- orthorhombic SrCu (No. 62), La dopant on a Sr site (La_Sr) (7-fold site), 1-in-16 replacement: PBEsol density of states within about 0.4 eV of the Fermi level 0.584 states/eV per atom
- hexagonal Zr2VCo3 (No. 194): PBEsol (remark: without LO-TO splitting) top optical phonon 316 cm-1
- tetragonal Sr2CoMoO6 (No. 87): r2SCAN (remark: not the ground state) lattice constant a 5.489 Å, lattice constant c 8.113 Å; vs measured: a = 5.565, c = 7.948 Å (tetragonal double perovskite, 298 K, neutron powder diffraction)
- monoclinic FeIr2(001) surface (No. 12), thickness t = 12.1 Å: r2SCAN+rVV10 (remark: not the ground state) work function 5.3 eV
- monoclinic Pt3Ni5Ge3Si5 (No. 8): r2SCAN+rVV10 density of states within about 0.4 eV of the Fermi level 0.302 states/eV per atom
- trigonal Cd8SSe3Te4 (No. 156), Cl dopant on a Se site (Cl_Se) (site 2 of 3), 1-in-9 replacement: r2SCAN substitution energy 0.4 eV
- rhombohedral PdSnSe2 (No. 166): PET-OMat-S (machine-learned potential) volume 22 Å³/atom
- CaAl2Se4, thin (100)-oriented layer, film thickness ~7 Å, plane indexed on the ordered lattice: HISS ionization energy 7.2 eV
- orthorhombic Pd6AgAlGa (No. 42): PBEsol volume 15 Å³/atom
- Mg3VRh4 (P4/mmm), (110) surface, 4.3 Å film: PBEsol work function 3.9 eV
- hexagonal CaLa2Ag6 (No. 191), neutral Ag monovacancy (V_Ag), supercell size: 27 atoms: r2SCAN density of states within about 0.4 eV of the Fermi level 0.673 states/eV per atom
- rhombohedral WRuNiSi3 (No. 160): MACE-MPA-0 (machine-learned potential) (remark: without LO-TO splitting) top optical phonon 308 cm-1